First-principles data

Within PET-OMat-S (machine-learned potential), Cu6InSn in Fm-3m is found to have a longitudinal sound velocity v$_{l}$ (polycrystalline) of 4.072 km/s, a shear sound speed (polycrystalline) of 1.884 km/s and a Debye temperature (elastic) of 259.6 K.
MgYInCu in F-43m was studied in PET-OMat-S (machine-learned potential), where its longitudinal sound velocity v$_{l}$ (polycrystalline) equals 4.069 km/s, its shear sound speed (polycrystalline) equals 2.071 km/s and its Debye temperature (elastic) equals 249.4 K.
BaTiIrGa in F-43m was studied in SevenNet-l3i5 (machine-learned potential) (remark: doubtful: the cell is unstable against strain in DFT), where its longitudinal sound velocity v$_{l}$ (polycrystalline) equals 3.373 km/s, its shear sound speed (polycrystalline) equals 0.759 km/s and its Debye temperature (elastic) equals 96.75 K.
Within r2SCAN meta-GGA, InGaTe$_{5}$ in I-4 is found to have a longitudinal sound velocity v$_{l}$ (polycrystalline) of 2.595 km/s, a shear sound speed (polycrystalline) of 1.652 km/s and a Debye temperature (elastic) of 166.2 K.